| Compound | Symmetry | Case | Method | Result | experiment |
|---|---|---|---|---|---|
| CsCl-type CoSi | - | under biaxial strain of +1.2% in the (111) plane | DFT-LDA | cell volume per atom 10.3 Å^3/atom | - |
| body-centered cubic Li | - | - | DFT (PBEsol) | bulk modulus B 14 GPa | bulk modulus 11.1 GPa (293 K) |
| GaNi2As | Pmn21, orthorhombic | -1% strain applied along the [010] axis | DFT (PBE) | cell volume per atom 13.8 Å^3/atom | - |
| VTa2Zn2O8 | C2/c, monoclinic | - | PBE+U | total magnetic moment per atom 0.00 Bohr magnetons per atom | - |